- SrLaMgRuO₆ (space group Pc, monoclinic): r2SCAN volume 12.2 Å³/atom